First-principles data

single Li atom on suspended pristine single-layer h-BN, 4% biaxial tension applied by HSE06+rVV10 on r²SCAN+rVV10 geometries (remark: not checked against measurements) -> barrier to pass through the sheet from where it lands 5.13 eV
Si₂H₆* dissociation to SiH₃SiH₂* + H* over Si-terminated TiSi(210) (lattice constants b < c < a) by rev-vdW-DF2 (remark: this method missed its lab check; an adsorbate has partly split; the barrier may be far too high, as the path may not begin at the reactant's lowest pose) -> activation barrier from the adsorbed reactant 0.52 eV
H_i defect in amorphous In-Ga oxide, cation ratio In:Ga = 1:1, realization no. 1 of the 180-atom cell, electron chemical potential at the CBM, atomic reference ½H₂ by HISS (remark: a learned potential made the glass; not checked against measurements; includes a lasting rearrangement of the glass) -> formation energy at the most stable site (charge -1, as a hydroxyl beside two trapped electrons) 0.09 eV
clean (0001) surface of ruthenium, surface Ru atom (bonded to 9 Ru, and to N and Hf of the adsorbate; 0.2 Å above the adsorbate-free surface's top heavy atom) beside intact adsorbed Hf(NMe2)4, coverage 0.99 × 10¹⁴ cm⁻² by r²SCAN on r²SCAN+rVV10 geometries -> Bader charge of Ru (ground state) -0.05 e, Bader charge of Ru (with the core hole, counting its charge) -0.30 e